When the second transition state in the aqueous cleavage of the Si-O bond of Si(OH)-O at a corner of the cube Si8O12, whose other corners bear H (a cluster model of SiO2) by F⁻ (3 further explicit waters, etchant at 1 mol/L, associative path; at this point: Si-O breaks) is calculated with B3LYP-D4/C-PCM, the Si(central)–O(leaving) bond length is 2.359 Å.
We ran PBEsol on Sr/Mo co-substituted Pca2₁ ZrO₂ (Sr on 3.12% of cation sites, Mo on 3.12% of cation sites) (zero stress, single Zr₃₀SrMoO₆₄ SQS, homogeneous polarization switching via Pbcm, O ions crossing the cation planes) (remark: the same calculation in r2SCAN+rVV10 missed its lab check; real films switch at far lower fields) and found that its intrinsic coercive field from max. dE/dP along the path, forward switching is 14.4 MV/cm and its E_c,int from the path's maximum slope, backward direction is 15.6 MV/cm.
When B substituting for Al complexed with a vacant N site in AlN (charge +2, spin 1/2, about Cs symmetry, nucleus: Al with 4 N at 1.88 to 1.98 Å, 3.09 Å from the atom with the most spin) is calculated with r2SCAN on HSE06 geometries (remark: the isotropic part lacks core polarization), the ²⁷Al isotropic hyperfine coupling constant is 7.75 MHz and the ²⁷Al anisotropic hyperfine constant b (A∥ = a + 2b) is 0.28 MHz.
We ran HISS on N on O's site near the interface of amorphous Al2O3 on amorphous InGaZnO4 (0.4 Å into the amorphous Al2O3 from interface 2, at a site bonded to 2 Al + 2 In) (remark: one site in one model; includes a wider rearrangement of the stack; the same calculation in HSE06 missed its lab check) and found that its E_t − E_v (+2/-1), a-InGaZnO₄ is 2.59 eV.
When the reaction Sn* + 4 F* + 2 Htfac(g) → Sn vacancy + SnF2(tfac)2(g) + 2 HF(g) (tfac = trifluoroacetylacetonate) at a top Sn atom (originally bonded to 5 O and 1 F) on fluorinated rutile SnO2(110), with 9.3 F per nm² (1.29 nm² cell) is calculated with r2SCAN+rVV10 (remark: this method missed its lab check on which materials etch; sensitive to the slab's thickness), the energy of the overall reaction per atom removed is 5.04 eV.
When an O atom (bonded to 3 In and 1 Ga; to 2 In and 1 Ga without the defect; 2.87 Å from the defect) at interstitial H (charge +1; as a hydroxyl; nearest metals Zn at 2.2 Å, Zn at 2.4 Å, In at 2.6 Å, Zn at 2.6 Å and Ga at 2.9 Å) in amorphous phase of In-Ga-Zn-O with 1:3:2 cation stoichiometry is calculated with r2SCAN (remark: not checked against measurements; a learned potential made the glass; without the cell's charged background, about 0.2 eV higher per unit of positive charge; with the core hole its sign may differ), the O 1s binding energy shift without final-state effects, relative to the O average in the defect-free film is 0.05 eV and the O 1s binding energy shift without final-state effects, relative to the same atom in the absence of the defect is 0.03 eV.
We ran r2SCAN-D4//ωB97X-D3(BJ) on the gas-phase ligand-exchange reaction WOF₄ + SiH₂I₂ → WOF₃I + SiH₂FI (remark: not checked against measurements) and found that its reaction enthalpy ΔH_r (298 K) is -15.0 kJ/mol.
When Ca substituting for Ga complexed with an interstitial H atom in GaN (ground-state structure at each charge state q) is calculated with HSE06 (remark: not checked against measurements), the relaxation volume in charge state 0 is 13.0 Å^3, the biaxial strain coefficient of the formation energy, (001) plane, tensile strain positive, charge state q = 0 is -275 meV/%, the dE_f/dε for uniaxial stress ∥ [100] (ε > 0 in tension, q = 0, min. over orientations) is -101 meV/% and the highest slope of formation energy vs. tensile strain among defect orientations, uniaxial stress along [100], charge 0 is -89 meV/%.
We ran PBEsol ΔSCF on r2SCAN+rVV10 geometries on an N atom (in a molecule with no bond to the surface; bonded to 2 H and N) of intact adsorbed N2H4 on SiO₂(101) (α-cristobalite, OSiMe3: 2.4 nm⁻², OH: 2.4 nm⁻²) (surface coverage 0.61 nm⁻²) (remark: not checked against measurements; one of several forms of this termination) and found that its chemical shift ΔE_b of the nitrogen 1s binding energy relative to nitrogen bonded to 2 hydrogen atoms and to nitrogen in N₂H₄ vapour is -1.38 eV.
We ran transition-state theory on r2SCAN+rVV10 with PBEsol's prefactor on a lone Al atom adsorbed on Pt(111) with both in-plane lattice constants expanded by 1.5% (remark: not checked against measurements; the slab's magnetism may be an artefact) and found that its single-path hopping rate in the most favourable direction at 25 °C is 1.4e+08 s⁻¹, its single-path hopping rate in the most favourable direction at 100 °C is 1.2e+09 s⁻¹, its single-path hopping rate in the most favourable direction at 250 °C is 1.3e+10 s⁻¹ and its single-path hopping rate in the most favourable direction at 400 °C is 4.8e+10 s⁻¹.
When the reaction B(C2H5)3(g) + NH2* → NH(B(C2H5)2)* + C2H6(g) (exchange with a surface group; the two bonds swap partners) at a surface In atom on H-terminated InN(0001) apart from the reaction site (H on 3 of every 4 surface atoms, including a neighbouring In, 1.30 nm² slab cell) is calculated with HSE06-D3(BJ)//r2SCAN+rVV10 (remark: not checked against measurements; the surface rearranged as it relaxed), the adsorption energy before reaction, E(adsorbed) − E(separated) is -1.28 eV, the E_rxn (separated products vs. separated reactants) is -0.86 eV, the energy of reaction from isolated reactants to adsorbed products, before any product desorbs is -1.43 eV and the desorption energy of the gaseous product is 0.57 eV.
When an O atom (neighbours Ga at 1.81 Å (which has 4 O), Zn at 1.87 Å (4 O), Zn at 1.91 Å (4 O); 3.98 Å from the defect) at an O vacancy holding one H (charge +1; as H on metal; the missing O was bonded to 4 Zn; nearest metals Zn at 1.6 Å, Zn at 2.0 Å, Zn at 2.1 Å, Zn at 2.9 Å and Zn at 3.5 Å) in amorphous Ga-Zn oxide (Ga:Zn = 1:5) is calculated with r2SCAN (remark: such values missed their lab check; a learned potential made the glass), the ¹⁷O quadrupolar coupling constant C_Q is 3.91 MHz and the quadrupole asymmetry parameter η is 0.29.
We ran r2SCAN molecular dynamics on one impact of a neutral 25 eV Ar atom on Cl-terminated Ge(100)-(2×1) (one Cl per dimer atom) (0° incidence (along the normal), aimed 0.1 Å from the top Ge atom, passing an Cl 2.0 Å above the top at 0.70 Å and an Ge at the top at 0.10 Å, slab temperature 0 K, depths from the uppermost host atom, positive into the slab) (remark: one trajectory, not a mean) and found that its E_kin of the projectile at 41.6 fs is 5.10 eV, its E_kin of the projectile at 57 fs is 2.04 eV, its E_kin of the projectile at 92.3 fs is 0.56 eV, its E_kin of the projectile at 128.6 fs is 0.69 eV, its E_kin of the projectile at 209.6 fs is 0.33 eV and its E_kin of the projectile at 251.6 fs is 0.34 eV.
When C substituting for O complexed with F substituting for O in ferroelectric orthorhombic HfO₂ (net charge +1, oxygen site of coordination number 3, defect symmetry C1) is calculated with HSE06 at r2SCAN's lattice (remark: the structure may be metastable in r2SCAN), the C-O bond distance at the defect in the 96-site cell with one k-point is 1.578 Å and the F–Hf separation averaged over 2 neighbours of the defect's fluorine atom (96-site supercell, single-k-point sampling) is 2.177 Å.
We ran r2SCAN+rVV10//rev-vdW-DF2 on the SiF₃I adsorbate on the Co/Si-terminated CoSi₂(110) facet (remark: the same calculation in rev-vdW-DF2 missed its lab check) and found that its E_ads (negative if bound) is -0.57 eV and its formation energy w.r.t. HF(g) + SiH₄(g) + HI(g) + H₂(g) is -5.30 eV.
When the reaction Mo(cyclo[CCHCHCHCH])* → Mo* + cyclo[CCHCHCHCH]* on Mo(110) is calculated with harmonic transition-state theory on RPBE//rev-vdW-DF2 (remark: an adsorbate's ring lies on the surface, and has nearly left its metal; the saddle has no imaginary mode on a rigid slab), the base-10 logarithm of the forward reaction rate constant in s⁻¹ at 200 °C is 10.9, the base-10 logarithm of the forward reaction rate constant in s⁻¹ at 300 °C is 11.1 and the base-10 logarithm of the forward reaction rate constant in s⁻¹ at 400 °C is 11.3.